DFT results

| formula | space group | functional | E − E(P3m1) [meV per atom] |
|---|---|---|---|
| rock-salt SiC | Fm-3m | GFN1-xTB (tight binding) | 824.3 |